Computed values

clean (0001) facet of Ru, reaction Ru(C6H6)(chd) → Ru(chd)* + C6H6* (Ru(C6H6)(chd) = (benzene)(1,3-cyclohexadiene)ruthenium) at a full inhibitor layer of acetic acid (bound by AcOH → C2H3O2* + ½ H2; 7.6 per nm²), supercell area 1.57 nm², p_gas = 10 Pa
functional: transition-state theory on r²SCAN+rVV10
remark: not checked against measurements; a structure isn't fully relaxed; a surface atom is drawn up, over an unknown barrier; from a constrained structure, not a true saddle; the top may be a constrained point on the way into the layer; with estimated vibrations
log10 of the attempt frequency for reaction from the adsorbed state in s⁻¹ at 250 °C: 12.9
common logarithm of the forward reaction rate coefficient (per second, from the adsorbed state) at 250 °C: -44.9

H-terminated Si(100)-(2×1), one H per surface dimer atom, reaction Mo(NMe2)4 → Mo(NMe2)3* + NMe2* (opening one of the surface's Si-Si bonds; Mo(NMe2)4 = tetrakis(dimethylamido)molybdenum), supercell area 1.18 nm², p_gas = 10 Pa
functional: transition-state theory on r²SCAN+rVV10
remark: this method missed its lab check on sticking probabilities; a higher saddle may lie on the way; a structure isn't fully relaxed; an electron probably moves on adsorption; an unconfirmed saddle; with estimated vibrations
log10 of the attempt frequency for reaction from the adsorbed state in s⁻¹ at 250 °C: 13.3
common logarithm of the forward reaction rate coefficient (per second, from the adsorbed state) at 250 °C: 3.1